Computed values

At the DFT-r2SCAN level, ZrSi2O6 (C2) shows an average of the 4 shortest interatomic distances from the Zr site of 1.958 angstrom.